{"formula": "La₃Cu₄P₄O₂", "sg": "I4/mmm", "case": "(101) face, 7.9-Å-thick slab", "xc": "HSE06", "theoretical E_g [eV]": 0.00}
{"formula": "L21 ScAu₂Al", "case": "neutral Au vacancy (VAu), 32-atom simulation cell", "xc": "PBEsol", "D(E) averaged from about 0.4 eV below to about 0.4 eV above E_F [states/eV per atom]": 0.450}
{"formula": "PuOs2Si2", "sg": "I4/mmm", "case": "(100) surface, 4.1 Å film", "xc": "LDA", "D(E) averaged from about 0.2 eV below to about 0.2 eV above E_F [states/eV per atom]": 2.061, "DOS spin polarization near E_F [%]": 58.18}
{"formula": "SnGe₆Se₃Te₄", "sg": "Cm", "case": "neutral Ge-on-Se antisite (GeSe) (site 1 of 3), 56-atom simulation cell", "xc": "r2SCAN", "average outward displacement of the defect's nearest neighbors [angstrom]": -0.143, "maximum host-atom displacement Δr_max [angstrom]": 0.247}
{"formula": "Sc4SbTeS2", "sg": "P2/m", "xc": "PET-MAD-S 1.6 (machine-learned potential)", "enthalpy of formation [eV per atom]": -1.64}
{"formula": "CuGaAl", "sg": "P4/nmm", "case": "(100) face, 10.2-Å-thick slab", "xc": "PBEsol", "remark": "doubtful", "workfunction [eV]": 4.54}
{"formula": "BaAgO₂", "sg": "P4/mmm", "case": "neutral Ag-on-Ba antisite (AgBa), pure-element reservoirs, 32-atom supercell", "xc": "r2SCAN", "E_f [eV]": 7.18}
{"formula": "La₄YGa₅", "sg": "P4/mmm", "case": "(101) face, 7.2-Å-thick slab", "xc": "r2SCAN", "specific surface energy [J m⁻²]": 1.09}
{"formula": "VW", "sg": "Imma", "case": "(001) face, 13.0-Å-thick slab", "xc": "r2SCAN", "D(E) averaged from about 0.2 eV below to about 0.2 eV above E_F [states/eV per atom]": 0.925}
{"formula": "Ba₄ZrTaRu₂O₁₂", "sg": "R3̄m", "xc": "HSE06", "net spin moment [μB/atom]": 0.15}
{"formula": "Ag₂PbBr₄", "sg": "C2/m", "case": "(110) face, 4.2-Å-thick slab", "xc": "SG4", "theoretical E_g [eV]": 1.69}
{"formula": "zincblende SnC", "sg": "F4̄3m", "xc": "PBEsol", "theoretical largest spacing between adjacent energy levels near the Fermi level [eV]": 0.777, "theoretical electronic gap between occupied and empty levels [eV]": 0.777}
{"formula": "Ag2CuAl4", "sg": "Imm2", "case": "(010) surface, 9.6 Å film", "xc": "HSE06", "workfunction [eV]": 4.33}
{"formula": "TaNbIn", "sg": "I4mm", "case": "(100) face, 5.2-Å-thick slab", "xc": "r2SCAN", "specific surface energy [J m⁻²]": 2.23}
{"formula": "Ti₂MoGe₆", "sg": "C222", "case": "(001) face, 20.1-Å-thick slab", "xc": "PBEsol", "theoretical E_g [eV]": 0.00}
{"formula": "Ag₂ClBr", "sg": "Fmm2", "case": "(010) face, 5.9-Å-thick slab", "xc": "LAK", "remark": "doubtful: it includes the strain energy of another functional's geometry", "specific surface energy [J m⁻²]": 0.17}
{"formula": "ScRh₆Ga₅", "sg": "Cmmm", "case": "(010) face, 12.8-Å-thick slab", "xc": "PBEsol", "specific surface energy [J m⁻²]": 1.64}
{"formula": "VGe₂O₆", "sg": "C2/c", "xc": "PBEsol", "incompressibility [GPa]": 93}
{"formula": "In₅AlAs₆", "sg": "P31m", "case": "(101̄0) face, 6.4-Å-thick slab", "xc": "r2SCAN", "IP [eV]": 5.41}
{"formula": "ZrTa₂N₄", "sg": "Cmcm", "xc": "HSE06", "D(E) averaged from about 0.4 eV below to about 0.4 eV above E_F [states/eV per atom]": 0.310}
{"formula": "InCu₃Ga₄O₈", "sg": "Pmm2", "case": "Pb substituting for Ga (PbGa) (site 1 of 2), site fraction 1/8", "xc": "HSE06", "theoretical electronic gap between occupied and empty levels [eV]": 0.000}
{"formula": "Sb₄Te₃SeBr₄", "sg": "P3m1", "xc": "HSE06+D3", "theoretical E_g [eV]": 1.30}
{"formula": "L12 CrPd₃", "case": "neutral Cr-on-Pd antisite (CrPd), 32-atom simulation cell", "xc": "r2SCAN", "average outward displacement of the defect's nearest neighbors [angstrom]": -0.015, "maximum host-atom displacement Δr_max [angstrom]": 0.084}
{"formula": "Be₁₂Au", "sg": "I4/mmm", "xc": "r2SCAN-L", "D(E) averaged from about 0.4 eV below to about 0.4 eV above E_F [states/eV per atom]": 0.238}
{"formula": "Zr₃Au", "sg": "P4/mmm", "xc": "MS-B86bl", "theoretical E_g [eV]": 0.00, "measured": "Zr3Au (Pm-3n): band gap 0 eV (a metal, no gap)"}
{"formula": "Na₃LaCl₆", "sg": "R3̄", "case": "(112̄0) face, 14.0-Å-thick slab", "xc": "PBEsol+D3(BJ)", "remark": "doubtful: it includes the strain energy of another functional's geometry", "specific surface energy [J m⁻²]": 0.46}
{"formula": "AmOCl", "sg": "P4/nmm", "case": "(100) face, 3.9-Å-thick slab", "xc": "HSEsol", "remark": "doubtful: it includes the strain energy of another functional's geometry", "specific surface energy [J m⁻²]": 0.46}
{"formula": "BaPd2Ag4", "sg": "I4/mmm", "xc": "r2SCAN", "lattice parameter a [angstrom]": 7.104, "c-axis length [angstrom]": 5.552, "ρ_calc [g cm⁻³]": 9.264, "avg. NN distance r_NN [angstrom]": 2.816, "shortest interatomic distance [angstrom]": 2.775}
{"formula": "LaC₈", "sg": "P6/mmm", "xc": "r2SCAN+SOC", "atomic volume [Å3/atom]": 11.3}
{"formula": "Nb₆MoRu", "sg": "I4/mmm", "case": "(100) face, 6.8-Å-thick slab", "xc": "PBEsol", "theoretical E_g [eV]": 0.00}
{"formula": "Ba2CaTaO6", "sg": "C2/m", "case": "K substituting for Ca, 1 in 4", "xc": "r2SCAN+SOC", "D(E) averaged from about 0.4 eV below to about 0.4 eV above E_F [states/eV per atom]": 0.954}
{"formula": "Ti₄Pt₅Zn", "sg": "P4/mmm", "xc": "r2SCAN+SOC", "remark": "doubtful: it includes the strain energy of another functional's geometry", "enthalpy of formation [eV per atom]": -0.90}